Computed values

We ran PBEsol on cubic CsRbO (F-43m) (biaxial ε∥ = -1.5%, (001) plane) and found that its ρ is 4.879 g/cm^3, its mean NN distance is 2.959 angstrom, its minimum first-shell distance around O is 2.959 angstrom, its maximum first-shell bond length around oxygen is 2.959 angstrom and its εzz (z normal to the (001) plane) is 0.370 %.
We ran PET-OMat-S (machine-learned potential) on an atomically thin sheet of GaS (in-plane strain: +1.2%, biaxial) (remark: without LO-TO splitting) and found that its highest optical phonon frequency at Γ is 337 cm⁻¹.
We ran PBE on tetragonal K2ZrMoO6 (P4/mmm) (at p = 8 GPa) and found that its volume is 13 Å³ per atom.
When orthorhombic NaLaZr2O6 (Imm2) is calculated with r2SCAN, the heat of formation is -3.5 eV per atom.
When spinel NiIn2S4 is calculated with HSEsol, the net magnetic moment μ is 0.3 μB per atom.
We ran PBEsol on MgZn3O4 (P3m1) (-2% uniaxial strain along [0001]) and found that its me* is 0.20 m₀.
We ran PBEsol on a sheet of MoSTe (-1% uniaxial strain along a shortest lattice vector) and found that its directional harmonic mean hole mass ⟨1/mh*⟩⁻¹ is 7.779 m₀, its strain energy is 1.150 meV per atom and its in-plane uniaxial stress (+ tensile, − compressive) is -1.127 N/m.
When Co3Ni2Si10 (Immm) (-2% biaxial strain in the (001) plane) is calculated with MACE-MPA-0 (machine-learned potential), the volume is 13 Å³ per atom.